DFT results

| formula | symmetry | functional | enthalpy of formation [eV atom⁻¹] |
|---|---|---|---|
| Yb2CuPo2O6(SO4)2 | P-1 | r2SCAN+U | -1.9 |